Simulation summary

At the r2SCAN level, ordered K₀.₂₅Na₁.₇₅O (space group Imm2, no. 44) shows a mixing energy relative to K₂O and Na₂O in the P42/mnm structure of 17.00 meV/atom.
At the PBE0 level, KNa3O2 (space group Imma) (remark: doubtful: it includes the strain energy of another functional's geometry) shows a mixing energy relative to K₂O and Na₂O in the P42/mnm structure of 26.40 meV/atom.